Computed values

Formula, Space group, System, Functional, EA [eV]
HfPtGe2, Pmn2_1, "(100) surface, thickness t = 3.8 Å", BLYP, 3.8